TlPb6S7 (space group P-1) by DFT (r2SCAN) -> magnetization M 0.00 Bohr magnetons per atom
Tl2PbInCl5 (space group C2) by optB86b-vdW -> magnetization M 0.00 Bohr magnetons per atom